DFT results

La3Ir/a-HfO2 gate stack / r2SCAN (remark: a learned potential made the glass) / separated-electrode WF 2.66 eV
Hf3Ir on amorphous ZrO2 / r2SCAN (remark: a learned potential made the glass) / separated-electrode WF 3.57 eV / unrelaxed work of separation 4.33 J/m²